First-principles data

r2SCAN run on (11-2) Mo5Ti surface (C2/m, monoclinic) finished: WF = 4.54 eV
r2SCAN run on Y2Ga7 (C2/m), (112) surface finished: WF = 3.81 eV
r2SCAN run on (211) cubic perovskite BaMoO3 surface (Pm-3m, cubic) finished: WF = 3.30 eV
r2SCAN run on (310) Co2Ga8Mn surface (Cmmm, orthorhombic) finished: WF = 4.45 eV